Task: estimate the r2SCAN meta-GGA result for OsGdB2 (space group Pnma, no. 62).
Answer: volume 12.6 Å³ per atom